First-principles data

compound & system & method & remark & result \\
\hline
the reaction HI* → H* + I* on Ru(0001) precovered with 1.3 hfac per nm² & 1.59 nm² cell, hfac: hexafluoroacetylacetonate & RPBE//rev-vdW-DF2 & the saddle is mainly another motion than the bond's breaking & activation barrier from the adsorbed reactant 0.12 eV; reverse activation barrier from the separately adsorbed products 2.27 eV \\
splitting of surface-bound CH2C(CH2)NH into surface-bound CH2C(CH2)N and one hydrogen adatom on the nickel/silicon-terminated (010) face of NiSi (b the shortest axis, c the longest) & - & optB88-vdW//rev-vdW-DF2 & the same calculation in rev-vdW-DF2 missed its lab check & activation barrier from the adsorbed reactant 1.14 eV \\
reaction Zn(C2H5)2* → Zn(C2H5)* + C2H5* on Ir(111) precovered with 2.5 Me-amd per nm² & 1.61 nm² cell, Me-amd: N,N'-dimethylacetamidinate & optB88-vdW//rev-vdW-DF2 & the same calculation in rev-vdW-DF2 missed its lab check on clean surfaces' barriers; an adsorbed state may be short-lived; the saddle is mainly another motion than the bond's breaking & activation barrier from the adsorbed reactant 0.07 eV \\
reaction Co(acac)3* → Co(CH3C(O)CHC(CH2)O)(acac)2* + H* on Si-terminated CoSi2(111) precovered with 4.0 CH3 per nm² & 1.49 nm² cell, acac: acetylacetonate & RPBE//rev-vdW-DF2 & the reactant is unbound in this method, so this means little & activation barrier from the adsorbed reactant 2.13 eV \\
the reaction TaCp(CO)3* → Ta(CO)3* + (Cp)* on N-terminated ε-TaN(10-11) & - & RPBE//rev-vdW-DF2 & - & activation barrier from the adsorbed reactant 0.13 eV \\
C54-TiSi2(111) surface step SiH3CH3(a) → SiH2CH3(a) + H(a) (Si-terminated, 3.7 N(CH3)2/nm² preadsorbed) & surface cell area 1.36 nm² & optB88-vdW//rev-vdW-DF2 & the same calculation in rev-vdW-DF2 missed its lab check on clean surfaces' barriers; the barrier may be too high, as the path starts above the reactants' lowest state; the layer rearranges into a higher form than its reference, and a lower one may exist & activation barrier from the adsorbed reactant 0.76 eV; reverse activation barrier from the separately adsorbed products 0.81 eV; energy of the transition state relative to the gas-phase reactant 0.36 eV \\
CH2CCHC(CH)O* dissociation into CH2CCHCO* and CH* on the Al/Ru-terminated RuAl(110) surface & - & rev-vdW-DF2 & this method missed its lab check & activation barrier from the adsorbed reactant 0.49 eV \\
reaction Zr(CH3O)(MeCp)2(CH3)* → Zr(MeCp)2(CH3)* + CH3O* on Al-terminated D023-ZrAl3(110) & - & r²SCAN+rVV10//rev-vdW-DF2 & the same calculation in rev-vdW-DF2 missed its lab check; the barrier may be too low, as DFT didn't follow the whole path & activation barrier from the adsorbed reactant 0.81 eV; energy of the transition state relative to the gas-phase reactant -0.61 eV \\